DFT results

We ran r2SCAN+rVV10 on SrReN3 (C2/c, #15) and found that its theoretical band gap is 2.31 eV.